Calculations on the reaction O-H* + AlEt3 → O-AlEt2* + C2H6 (first ligand exchange) on hydroxylated monoclinic-phase ZrO2(-111) at 4.5 bridging OH per nm² (lateral cell size 1.33 nm²) with r2SCAN+rVV10 (remark: not checked against measurements; includes a rearrangement of the surface) yield an adsorption energy before reaction (negative if bound) of -2.23 eV.